Simulation summary

Ba3TiS5 (barium titanium sulfide) (I4/mcm), P_S defect, 16l site at (0.15, 0.65, 0.35), under the defect's most favorable growth conditions
functional: r²SCAN+rVV10 with HSE06 band edges
defect formation energy ΔH_D,q (q = +3, E_F = E_V): 1.20 eV
defect formation energy ΔH_D,q (q = +2, E_F = E_V): 0.38 eV
defect formation energy ΔH_D,q (q = +1, E_F = E_V): 0.58 eV
defect formation energy ΔH_D,q (q = -1, E_F = E_V): 2.46 eV

AgCuIn2Se4 (silver copper indium selenide) (I-4), (101) face, Ag-terminated, with Se beneath, from the bulk band edges
functional: r²SCAN+rVV10
valence band maximum below the vacuum level: 5.20 eV

BaAg2S2 (P-3m1)
functional: r²SCAN with HSE06 band edges
n-type doping limit below the CBM: 0.61 eV

Ti4Ge3Si (P21/m), Ge vacancy (V_Ge) diffusion, path: the easiest
functional: r²SCAN on a learned potential's paths
migration barrier: 0.68 eV